DFT results

Compound; Space group; Functional; Result
C12H5Cl5; No. 2; r2SCAN+rVV10 shifted to the HSE06 gap; "refractive index at long wavelengths 1.85; electronic permittivity 3.43; refractive index at 589 nm 1.91; birefringence at long wavelengths 0.352; birefringence at 589 nm 0.405; Abbe number 20"
DyMoO4Cl; C2/m; r2SCAN shifted to the HSE06 gap; "refractive index at long wavelengths 1.96; electronic permittivity 3.82; refractive index at 589 nm 2.00; birefringence at long wavelengths 0.122; birefringence at 589 nm 0.134; Abbe number 28"
NaMnBr3; No. 148; r2SCAN+U+rVV10 shifted to the HSE06 gap; "refractive index at long wavelengths 1.84; electronic permittivity 3.37; refractive index at 589 nm 1.87; birefringence at long wavelengths 0.011; birefringence at 589 nm 0.012; Abbe number 31"
KRaYB6O12; No. 146; r2SCAN shifted to the HSE06 gap; "refractive index at long wavelengths 1.62; electronic permittivity 2.64; refractive index at 589 nm 1.64; birefringence at long wavelengths 0.076; birefringence at 589 nm 0.079; Abbe number 70"
La3CrN5; I4/mcm; r2SCAN shifted to the HSE06 gap; "refractive index at long wavelengths 3.01; electronic permittivity 9.07; refractive index at 589 nm 3.46; birefringence at long wavelengths 0.093; birefringence at 589 nm 0.239; onset of direct absorption at 1 per μm 1.84 eV"
Na3BiHg2O6; C2/m; r2SCAN shifted to the HSE06 gap; "refractive index at long wavelengths 2.14; electronic permittivity 4.57; refractive index at 589 nm 2.28; birefringence at long wavelengths 0.131; birefringence at 589 nm 0.141; onset of direct absorption at 1 per μm 1.97 eV"
BiAuS2; No. 1; r2SCAN shifted to the HSE06 gap with spin–orbit coupling; "refractive index at long wavelengths 3.48; electronic permittivity 12.1; refractive index at 589 nm 4.30; birefringence at long wavelengths 0.133; birefringence at 589 nm 0.532; onset of direct absorption at 1 per μm 1.05 eV"
PuMoF6; No. 12; r2SCAN+U shifted to the HSE06 gap; "refractive index at long wavelengths 1.62; electronic permittivity 2.63; refractive index at 589 nm 1.64; birefringence at long wavelengths 0.050; birefringence at 589 nm 0.052; Abbe number 59"
NaBiCu2F8; No. 97; r2SCAN shifted to the HSE06 gap; "refractive index at long wavelengths 1.59; electronic permittivity 2.53; refractive index at 589 nm 1.61; birefringence at long wavelengths 0.033; birefringence at 589 nm 0.037; Abbe number 53"
Sr4SiAs4; No. 137; r2SCAN+rVV10 shifted to the HSE06 gap; "refractive index at long wavelengths 2.90; electronic permittivity 8.42; refractive index at 589 nm 3.45; birefringence at long wavelengths 0.064; birefringence at 589 nm 0.062; onset of direct absorption at 1 per μm 1.52 eV"
strontium selenite (SrSeO3); No. 14; r2SCAN shifted to the HSE06 gap; "refractive index at long wavelengths 1.79; electronic permittivity 3.20; refractive index at 589 nm 1.82; birefringence at long wavelengths 0.135; birefringence at 589 nm 0.144; Abbe number 43"
Tl2BaZnF6; No. 148; r2SCAN shifted to the HSE06 gap; "refractive index at long wavelengths 1.73; electronic permittivity 2.99; refractive index at 589 nm 1.76; birefringence at long wavelengths 0.025; birefringence at 589 nm 0.028; Abbe number 34"